According to HISS, Ga_Al near the a-Al2O3/a-InGa3Zn2O8 interface (layer: amorphous Al2O3, distance from interface 2: 0.3 Å, bonded atoms: 4 O) (remark: one site in one model; a metastable level in HSE06; the same calculation in HSE06 missed its lab check) has a +1/0 CTL referenced to the VBM of amorphous InGa3Zn2O8 of 1.25 eV.

At the r2SCAN level, AlAs (F-43m) with Se replacing 1.56% of the As atoms (3.4×10²⁰ cm⁻³) (periodic charge-neutral doping, pristine r2SCAN lattice constants, SOC not included) (remark: not checked against measurements) shows a root-mean-square matrix element for electron scattering by dopants, multiplied by the cell volume, at wavevector transfer 1.11 Å⁻¹ and 0.00 eV from the band edge of 75 eV Å³.

At the transition-state theory on PBEsol with r2SCAN+rVV10's prefactor level, an isolated Ag adatom at the A step of stepped Os(0001) (square microfacet) (remark: the same calculation in r2SCAN+rVV10 missed its lab check on barriers) shows an interlayer mass-transport rate per path, hopping mechanism, downward, at 25 °C of 3.1e+08 s⁻¹, an interlayer mass-transport rate per path, hopping mechanism, downward, at 100 °C of 1.7e+09 s⁻¹, an interlayer mass-transport rate per path, hopping mechanism, downward, at 250 °C of 1.1e+10 s⁻¹ and an interlayer mass-transport rate per path, hopping mechanism, downward, at 400 °C of 3.2e+10 s⁻¹.

According to r2SCAN with a full core hole, an O atom (neighbours In at 2.08 Å (which has 4 O), In at 2.20 Å (5 O), In at 2.22 Å (5 O), In at 2.23 Å (5 O); 2.3 Å from the defect) at an O vacancy (charge 0; the missing O was bonded to 3 In; nearest metals In at 1.7 Å, In at 1.9 Å, In at 2.3 Å, In at 3.1 Å and Ga at 3.3 Å) in amorphous In-Ga-Zn oxide (In:Ga:Zn = 2:1:1) (1 eV broadening, energy scale calibrated to ZnO's measured peak) (remark: not checked against measurements; a learned potential made the glass) has an oxygen K-edge photoabsorption cross section at peak 1 of 3 of 0.91 Mb, an O K-edge XAS intensity at the top of peak 2 of 3 (as a cross section) of 0.84 Mb and an O K-edge absorption cross section at the 3rd of 3 peaks of 0.36 Mb.

At the PBEsol on HSE06 geometries level, a Li atom occupying a Zn lattice site next to a Hf atom occupying an In lattice site in InGaZnO4 (P2/m) (Ga and Zn ordered in rows, charge +1, spin 1/2, on the In site with 6 O at a mean 2.19 Å, about C1 symmetry, nucleus: O with 2 Ga at 1.91 to 2.11 Å and 2 Zn at 1.98 to 2.02 Å, 2.67 Å from the atom with the most spin) shows a ¹⁷O isotropic hyperfine coupling constant of -1.02 MHz, a ¹⁷O anisotropic hfi parameter (A∥ − a)/2 of -6.62 MHz, a ¹⁷O quadrupole coupling constant of -2.06 MHz and a site spin magnetisation (Voronoi-cell integration) of 0.038 electrons.

According to r2SCAN, Sc-doped wurtzite Zn0.67Mg0.33O with Sc on 8.33% of cation sites and charge-compensating vacancies on 4.17% of cation sites (fully relaxed, single Zn26Mg16Sc4O48 SQS, single domain) (remark: not checked against measurements; functionals disagree widely) has a piezoelectric tensor element e33 of 2.11 C/m².

According to r2SCAN on r2SCAN+rVV10 geometries, an N atom (bonded to 2 H and C, and to Al of the surface; donating an H bond to O) of intact adsorbed aniline on hydroxylated α-Al2O3(0001), with 5.1 terminal OH and 5.1 bridging OH per nm² (coverage 0.73 per nm²) (remark: at best metastable, as a reacted form is lower; a bond of the surface opens) has a ground-state Bader charge of N of -1.36 e, a Bader charge on N in the core-hole state, including the charge of the hole of -1.30 e and an increase in the adsorbate's Bader electron population with the core hole (an overestimate of the charge transfer) of 0.14.

According to r2SCAN, an H atom (neighbours In at 1.81 Å (which has 4 O), In at 2.02 Å (3 O); nearest O at 2.45 and 2.69 Å) at an O vacancy with one H 2.7 Å away (charge 0; as H on metal; the missing O was bonded to 3 In; the metals nearest to the vacant site are In at 1.7 Å, Zn at 2.4 Å, In at 2.5 Å, Zn at 2.5 Å and Zn at 3.2 Å) in amorphous In-Zn oxide (In:Zn = 2:1) (remark: a learned potential made the glass; the structure isn't a minimum in HSE06; it may ionize in a larger cell; this form is never the stable one in HSE06) has a s contribution to the local spin moment in the PAW sphere of 0.048 electrons.

According to rev-vdW-DF2, an ordered monolayer of the phosphonic acid C11H25O3P (R-PO(OH)2 → RPO3H* + H*, R = undecyl, H* on a surface anion) on clean rutile TiO2(110) slab (coverage 5.23 molecules nm⁻², 2 per surface cell) (remark: this kind of calculation missed its lab check; sensitive to the slab's thickness; such changes were mostly too negative; not every molecule is bonded to the surface; protons moved, so the layer isn't quite the equation's product) has a work function shift ΔΦ on coating (vacuum-level step, excluding band bending) of -1.55 eV.

According to r2SCAN, Pd at the Rh/TiN coincidence phase boundary with (111) planes facing each other and Ti-terminated TiN (interfacial solute density of one atom per 1.00 nm², 16:13 surface cells in coincidence at 13.9°, TiN side strained by -0.4% and -0.4%) (remark: not checked against measurements; an idealized interface, with no sites tried inside the TiN) has a minimum segregation energy over all sites, relative to a substitutional site in bulk Rh (negative if bound) of -0.17 eV.

According to r2SCAN+rVV10 with HSE06 band edges, interstitial K in B1 PbSe (remark: a lower state may be missing; this method missed its lab check) has a minimum stable charge state of 0.00 e.

According to r2SCAN, Si diffusion along the Al(111)/Ti-terminated TiN(111) coincidence interface (13:12 coincidence cell, rotation angle 16.1°, TiN strained by -1.7% and -1.7%) (remark: this method missed its lab check; an idealized interface) has a diffusion activation energy along [-101], including any defect formation of 1.54 eV and a diffusion activation energy along [1-21], including any defect formation of 1.54 eV.